First-principles data

Formula  Space group  Case  Method  Remark  Result
monoclinic HfO2  P2_1/c  N substituting for O (NO), charge +4, at a 3-fold site of O, C1 symmetry, local vibrational mode: the highest of 2  r²SCAN  its lab check passed, but had no case like this  isotope shift of the harmonic wavenumber (¹⁵N in place of ¹⁴N at the defect's N) -22.5 cm-1
interstitial O in non-crystalline InGaZnO4  -  at a site where it rests at charge 0 as a peroxide ion, with O bonded to In at 2.16 Å, In at 2.40 Å, and O bonded to Ga at 1.86 Å, In at 2.24 Å  DD-PBE0  a learned potential made the glass; not checked against measurements, and a related check on crystals missed; a single hole may be bound too weakly; one site in one model  transition level below conduction band (0/-1) 1.31 eV; transition level below conduction band (-1/-2) 2.06 eV; transition level above valence band (0/-1) 2.02 eV; transition level above valence band (-1/-2) 1.27 eV
a-Si3N4 with 4.3 NH2/nm² and 4.3 NH/nm²  -  reaction [C2H3O2]* + MoO2Br2 → Br* + [C2H3O2]MoO2Br at a full inhibitor layer of acetic acid (bound by AcOH + NH2* → C2H3O2* + NH3; 4.3 per nm²), 1.16 nm² cell, gas at 10 Pa  transition-state theory on optB88-vdW//r2SCAN+rVV10  not checked against measurements; from a constrained structure, not a true saddle; its edge-sharing tetrahedra may be unusually reactive; one patch of a glass that a learned potential made; the separated products may be too high; the slab has a lower form; with estimated vibrations  log10 of the net rate per site in s⁻¹, ignoring competing reactions (250 °C) -14.1; log10 of the net rate per site in s⁻¹, ignoring competing reactions (400 °C) -11.1; log10 of the net rate per site in s⁻¹, ignoring competing reactions (550 °C) -9.2
a-In-Zn-O (cation ratio In:Zn = 5:1)  -  In atom (neighbours O at 2.04, 2.04, 2.05 and 2.06 Å; H at 2.10 Å; nearest metal Zn at 3.10 Å; 2.1 Å from the defect) at interstitial H (charge 0; as H on metal; nearest metals Zn at 1.7 Å, In at 2.1 Å, In at 3.0 Å, In at 3.1 Å and In at 3.2 Å)  HSE06 on r2SCAN geometries  a learned potential made the glass; the structure isn't a minimum in HSE06; this method's Ga and In couplings were 30 to 70% too small in two measured radicals; the isotropic part lacks core polarization; this form is never the stable one in HSE06  isotropic ¹¹⁵In hyperfine coupling -242 MHz; principal ¹¹⁵In hyperfine value (smallest in size) -226 MHz; principal ¹¹⁵In hyperfine value (middle in size) -247 MHz; principal ¹¹⁵In hyperfine value (largest in size) -252 MHz
amorphous Al2O3 surface with an OH density of 7.2 nm⁻²  -  reaction Mo(C6H6)2 → Mo(C6H6)* + C6H6 at a full inhibitor layer of acetylacetone (enol) (bound by Hacac + OH* → C5H7O2* + H2O; 3.6 per nm²), 1.11 nm² cell  rev-vdW-DF2//r2SCAN+rVV10  not checked against measurements; a structure isn't fully relaxed; one patch of a glass that a learned potential made; the slab has a lower form  reaction energy (from the separated reactants to the adsorbed products) 0.74 eV; reaction energy (from the separated reactants to the separated products) 1.22 eV
amorphous Ga-Zn oxide (Ga:Zn = 1:2)  -  H atom (neighbours Zn at 1.61 Å (which has 3 O), Zn at 1.68 Å (3 O); nearest O at 2.61 and 2.89 Å) at an O vacancy holding one H (charge 0; as H on metal; the missing O was bonded to 1 Ga and 3 Zn; nearest metals Ga at 2.0 Å, Zn at 2.0 Å, Zn at 2.3 Å, Zn at 2.6 Å and Ga at 3.5 Å)  HSE06 on r2SCAN geometries  a learned potential made the glass; this form is never the stable one in HSE06  net s spin on the atom (in its PAW sphere) 0.005 electrons
quartz (SiO2)  P3_221  H–F complex (H_i–F_i), charge +1, spin 1/2, about C1 symmetry, nucleus: F with 1 Si at 1.63 Å, part of the defect, 2.08 Å from the atom with the most spin  HSE06  HSE06, which gave the structure, may spread the hole too far; in a test radical the isotropic part was over 25% off the all-electron value  principal ¹⁹F hyperfine value (smallest in size) -68.5 MHz; principal ¹⁹F hyperfine value (middle in size) -72.7 MHz; principal ¹⁹F hyperfine value (largest in size) 767 MHz; core-polarization part of the isotropic ¹⁹F hyperfine coupling -196 MHz
formation of 2 N* from surface-bound N2 on the (0001) facet of Ru with NH already adsorbed at an areal density of 5.9 nm⁻²  -  1.02 nm² cell  optB88-vdW//rev-vdW-DF2  the same calculation in rev-vdW-DF2 missed its lab check on clean surfaces' barriers; the barrier may be too high, as the path starts above the reactants' lowest state  activation barrier from the adsorbed reactant 2.06 eV; reverse activation barrier from the separately adsorbed products 2.62 eV; energy of the transition state relative to the gas-phase reactant 1.23 eV; energy of the transition state less that on the clean surface, both relative to the gas 0.41 eV
the gas-phase reaction SiCl3N(C(CH3)(NCH3))(CH3) → CH3NC(CH3)NCH2 + SiHCl3  -  -  r2SCAN+rVV10//PBE0-D3(BJ)  not checked against measurements  reaction enthalpy at 298 K 218.9 kJ/mol
adlayer of atomic Si on Mo/Si-terminated tetragonal MoSi2(110)  -  1.25 nm² cell  r2SCAN+rVV10//rev-vdW-DF2  not checked against measurements  mean formation energy per adsorbate (0.8 per nm², against SiH4(g) and H2(g)) -0.49 eV; mean formation energy per adsorbate (2.4 per nm², against SiH4(g) and H2(g)) -0.51 eV; mean formation energy per adsorbate (11.2 per nm², against SiH4(g) and H2(g)) -0.35 eV; mean formation energy per adsorbate (13.6 per nm², against SiH4(g) and H2(g)) -0.34 eV
Y-doped wurtzite Ga0.75Sc0.25N with Y on 4.17% of cation sites  -  stress-free, one quasi-random Ga34Sc12Y2N48 cell  PBEsol  not checked against measurements  lattice constant a 3.297 Å; lattice constant c 5.203 Å
H3O⁺-mediated Si–N hydrolysis in the SiN_x cluster model SiF3-NHSiH3 in aqueous acid  -  3 further explicit waters, etchant at 1 mol/L, associative path  PBE0-D3(BJ)/SMD//B3LYP-D4  this method missed its lab check; probably too high, as the hydronium must stay beside the bond; ωB97M-V's Si-N barriers are far below those from measured etch rates  Gibbs energy barrier at 25 °C (largest rise from the reactants or any minimum reached first) 54.7 kJ/mol; log10 of the Eyring rate per bond in s⁻¹ (25 °C, 1 mol/L of etchant) 3.2
formation of Mo(NH)* and OH* from Mo(NH)(OH)* on the Mo/N-terminated (001) facet of β-phase Mo2N  -  -  harmonic transition-state theory on optB88-vdW//rev-vdW-DF2  the same calculation in rev-vdW-DF2 missed its lab check on barriers; the program warned about an electronic state  log10 of the forward rate constant in s⁻¹ (200 °C) -2.3; log10 of the forward rate constant in s⁻¹ (300 °C) 0.4; log10 of the forward rate constant in s⁻¹ (400 °C) 2.3; log10 of the backward rate constant in s⁻¹ (300 °C, per site at unit coverages) 11.6
gaseous AlMe(acac)  -  name: (acetylacetonato)(methyl)aluminium  ωB97X-D3(BJ)  -  zero-point energy 4.080 eV
Si(100)-(2×1), with one H on each dimer atom  -  reaction Si-H* + AlMe2Cl → Si-AlMeCl* + CH4 (ligand exchange on a hydrogen-ended surface), 1.18 nm² cell  transition-state theory on rev-vdW-DF2//r2SCAN+rVV10  not checked against measurements  log10 of the rate of crossing the barrier in s⁻¹ (from the gas at 1 Torr, per free site, 100 °C) -7.0; log10 of the rate of crossing the barrier in s⁻¹ (from the gas at 1 Torr, per free site, 200 °C) -5.5; log10 of the rate of crossing the barrier in s⁻¹ (from the gas at 1 Torr, per free site, 300 °C) -4.4; log10 of the rate of crossing the barrier in s⁻¹ (from the gas at 1 Torr, per free site, 400 °C) -3.7; log10 of the rate constant of crossing the barrier in s⁻¹ (from the adsorbed state, 100 °C) -2.6; log10 of the rate constant of crossing the barrier in s⁻¹ (from the adsorbed state, 200 °C) 0.5
dissociation of ZrOI into ZrO and I in the gas phase  -  -  B2GP-PLYP-D3(BJ)//ωB97X-D3(BJ)  not checked against measurements; a ground state's spin is unsure  bond dissociation energy at 0 K 3.51 eV
regular Si–Si pair bond in the near-interface region of Si4O5N2 on Si(001)  -  1.0 Å into the Si from interface 1, total charge 0, reaction: among the atoms of Si-Si + HCl, a step that breaks Si-Si and Cl-H and forms Si-H, Si-Cl and Si-H  r2SCAN+rVV10  one path at one site in one model; not checked against measurements  reaction energy (final less initial state) 0.22 eV
HF on clean Cu(100)  -  coverage 0.99 per nm², intact  r2SCAN+rVV10  -  shortest bond from adsorbate F to surface Cu 2.55 Å; largest change in F-H bond length on adsorption 0.017 Å
Gd/Ta co-substituted Hf0.5Zr0.5O2 (monoclinic, P21/c) with cation fractions of 3.12% and 3.12%, respectively  -  stress-free, one quasi-random Hf15Zr15GdTaO64 cell  HSE06  -  mean static permittivity (at fixed strain) 18.4; lowest principal static permittivity (at fixed strain) 15.4; middle principal static permittivity (at fixed strain) 19.0; highest principal static permittivity (at fixed strain) 20.8
IrGe  Pnma  r2SCAN structure, axes b < a < c  r2SCAN + Boltzmann transport with a constant mean free path  not checked against measurements  transverse orbital magnetoresistance Δρ/ρ (averaged over three axes, with field times mean free path at 100 T nm) 1.2 %; transverse orbital magnetoresistance Δρ/ρ (averaged over three axes, with field times mean free path at 1000 T nm) 30 %; longitudinal orbital magnetoresistance Δρ/ρ (averaged over three axes, with field times mean free path at 100 T nm) 0.68 %; longitudinal orbital magnetoresistance Δρ/ρ (averaged over three axes, with field times mean free path at 1000 T nm) 17 %
Ruddlesden-Popper Sr2TiO4 with 1 Ba for Sr in 4 formula units  -  stress-free, space group P4mm, the ideal Ruddlesden-Popper cell's axes a ≤ b  LDA  not checked against measurements  lattice constant a 3.849 Å; lattice constant b 3.849 Å; lattice constant c 12.473 Å; volume per formula unit 92.42 Å³; mean bond angle at the anions that join octahedra 179.2 degrees
TiN(100) surface carrying 16.8 adsorbed hydrogen atoms per nm², with no adsorbates beforehand  -  0.71 nm² cell  r2SCAN+rVV10  a rebuilt layer, which a real surface needn't reach; from a provisional projection  mean ICOHP of the intact back bonds to N before the modification (surface Ti bonded to 1 H of the added atoms) -3.35 eV; mean ICOHP of the intact back bonds to N after the modification (surface Ti bonded to 1 H of the added atoms) -3.26 eV
reaction of the OH⁻ anion with In(OH)2(H2O)–SbH2 (model compound for InSb) that cleaves the In–Sb linkage in water  -  3 further explicit waters, etchant at 1 mol/L, hydrolysis  B3LYP-D4/C-PCM  this method missed its lab check; the metal has fewer neighbors than in many solids, so may react far more easily than its film; the metal may hold too few waters; ωB97M-V's barriers on metals are below measured ones  Gibbs energy rise at 25 °C (between the two points that set ωB97M-V's barrier) 140.6 kJ/mol
decomposition of surface-bound Al(CH3)2Cl2 to surface-bound Al(CH3)Cl2 and CH3 on aluminum-terminated Al3Ta(110)  -  -  optB88-vdW//rev-vdW-DF2  this method puts whole depositions too far uphill  reaction energy (each species adsorbed separately) -0.34 eV
anatase TiO2  -  Cu substituting for Ti (CuTi), charge +2, spin 5/2, about Cs symmetry, nucleus: Ti with 6 O at 1.83 to 2.32 Å, 3.33 Å from the atom with the most spin  HSE06  hardly checked against measurements for such a metal; a lower, rearranged state exists  principal ⁴⁷Ti hyperfine value (smallest in size) 1.24 MHz; principal ⁴⁷Ti hyperfine value (middle in size) 1.33 MHz; principal ⁴⁷Ti hyperfine value (largest in size) 1.46 MHz; core-polarization part of the isotropic ⁴⁷Ti hyperfine coupling -0.36 MHz
initially unpassivated nickel (110) surface with hydrogen adsorbed to an areal density of 23.6 atoms/nm²  -  0.68 nm² cell  r2SCAN+rVV10  from a provisional projection; its electronic state is in doubt  mean ICOHP of the intact back bonds to Ni before the modification (surface Ni bonded to 2 H of the added atoms) -1.05 eV; mean ICOHP of the intact back bonds to Ni after the modification (surface Ni bonded to 2 H of the added atoms) -0.90 eV
bare NiSi(010), in the setting Pnma, whose b is the shortest axis  -  intact adsorbed HNMe2, coverage 0.89 per nm²  r2SCAN on r2SCAN+rVV10 geometries  the thin slab distorts; the surface is metastable, as it has a lower form  work function with the adsorbate 3.71 eV
reaction MoH2Cp2* + O* → MoH2(Cp)* + cyclo[CH(O)CHCHCHCH]* on Mo(110) precovered with 11.4 O per nm²  -  1.75 nm² cell  harmonic transition-state theory on rev-vdW-DF2  this method missed its lab check on clean surfaces' barriers; the layer rearranges into a lower form than its reference; the layer has a lower arrangement that the search missed; the barrier may be far too high, as the path may not begin at the reactant's lowest pose; the barrier may be too low, as DFT didn't follow the whole path; DFT didn't follow the whole path; may be too fast, as any rise to the separated fragments isn't counted  log10 of the forward rate constant in s⁻¹ (200 °C, per site at unit coverages) -5.6; log10 of the forward rate constant in s⁻¹ (300 °C, per site at unit coverages) -2.2; log10 of the forward rate constant in s⁻¹ (400 °C, per site at unit coverages) 0.2
asymmetric 35.4° grain boundary (1 -4 1)/(-11 -4 5) (Σ27) in CsCl-type RuAl  -  -  PBEsol  not checked against measurements  grain boundary energy 1.78 J/m²
(110)Si/SiO2 structure (model no. 2)  -  Si atom (bonded to 3 Si at 2.36 to 2.42 Å; 0.0 Å from the defect's centre; 0.9 Å into the Si from the interface) at a Si dangling bond (backed by three Si, a centre of the Pb family) (charge -1; 0.9 Å into the Si from the interface) in a stack  HSE06 ΔSCF  atoms' shifts narrowly missed their lab check; one small model of the interface; the frozen core made Si's shifts 12% too large in test molecules  core-level Si 2p binding-energy shift (relative to the mean line inside the Si without the defect) -1.52 eV
ZnO  -  N interstitial (N_i), net spin 2 μB at charge +1 and 1 μB at charge 0  r²SCAN  such energies were too low in their lab check  vertical photoionization energy (electron release from charge 0) 1.01 eV; vertical emission energy if radiative (hole capture at charge 0) 0.25 eV
H_i defect in amorphous In-Zn oxide, cation ratio In:Zn = 1:3  -  mean over sites  HISS  a learned potential made the glass; not checked against measurements; only 7 of 28 sites gave a value; in r2SCAN it would probably ionise first at some sites; a larger cell would probably lower r2SCAN's barrier at most sites  lowest single-hop barrier (charge -1, from H on metal to a hydroxyl) 1.25 eV